Computed values

Formula	System	Theory	Thermochemical threshold at 0 K [eV]
gas-phase dissociative ionization e⁻ + 4-MeC6H4NH2 → C7H8N (SMILES Cc1ccc([NH])cc1) + H⁺ + 2 e⁻	parent molecule: 4-methylaniline	PBE0-D3(BJ)//ωB97X-D3(BJ)	17.35